Calculated properties

compound & space group & case & method & remark & result \\
\hline
Zr$_{3}$Ti$_{3}$Ge$_{2}$Sb & P$\bar{6}$2m & - & PBEsol & - & volume 18.4 Å³ per atom \\
GaAl$_{2}$P$_{3}$ & I$\bar{4}$m2 & -1% isotropic strain within the (001) plane & MS-B86bl & - & computed smallest direct gap 2.211 eV \\
Pb$_{2}$GeSn & P3m1 & -0.8% isotropic strain within the (0001) plane & PET-OMat-S (machine-learned potential) & - & volume 36.4 Å³ per atom \\
PbRuTeO6 & P312 & at 10 GPa & MACE-MPA-0 (machine-learned potential) & without LO-TO splitting & highest zone-center phonon frequency 600 cm⁻¹ \\
LiAgS & F$\bar{4}$3m & - & HSEsol & - & lowest optical phonon at the zone centre (negative if imaginary) 157.3 cm⁻¹ \\
La2Zn3Hg3Si2 & C2 & - & HSE06 & - & computed band gap 0.00 eV \\
Sr$_{2}$CdAsSb & Cmc2$_{1}$ & +1% isotropic strain within the (010) plane & r2SCAN & - & lowest optical phonon at the zone centre (negative if imaginary) 50.67 cm⁻¹ \\
Zr$_{3}$Ru$_{2}$NiGa$_{3}$ & P$\bar{6}$2m & - & PET-OMat-S (machine-learned potential) & - & lowest optical phonon at the zone centre (negative if imaginary) 97.17 cm⁻¹ \\
pyrite-type SiN$_{2}$ & - & +1.5% [110] uniaxial strain & LDA (VWN) & - & computed smallest direct gap 5.436 eV \\
Sn$_{2}$TiTe$_{6}$ & P$\bar{3}$m1 & - & optB88-vdW & doubtful: it includes the strain energy of another functional's geometry & formation energy -0.27 eV per atom \\
TaGa$_{2}$Al & I4/mmm & - & r2SCAN & doubtful & resistivity from phonons at 300 K (in the basal plane) 52.55 μΩ cm; resistivity from phonons at 300 K (along c) 19.51 μΩ cm; electron-phonon coupling constant λ 0.133; electrons' mean free path at 300 K 16.17 nm \\
CoPtSe$_{4}$ & P2/m & +3% [010] uniaxial strain & rVV10 & without LO-TO splitting & highest zone-center phonon frequency 252 cm⁻¹ \\
Zr2AlIn & Pmmm & - & PBEsol & - & formation energy -0.41 eV per atom \\
TiCu4Al & Cmmm & - & HSE06 & - & density of states within about 0.2 eV of the Fermi level 0.225 states/eV per atom \\
stannite-type CuMn$_{2}$InSe$_{4}$ & - & - & B3LYP & - & volume 26.4 Å³ per atom \\
Pt$_{2}$Te$_{2}$ClF$_{3}$ & P1 & - & LDA & - & computed smallest direct gap 1.296 eV \\